Simulation summary

bare TiN(100) surface, C atom (bonded to 3 H and C; one of 4 alike) of intact adsorbed Hf(NEtMe)4, coverage 0.56 per nm²; r²SCAN ΔSCF on r²SCAN+rVV10 geometries (remark: not checked against measurements); initial-state part of the C 1s shift (relative to C bonded to 3 H and C in gaseous Hf(NEtMe)4, after adding the adsorbate-free surface's work function): 0.46 eV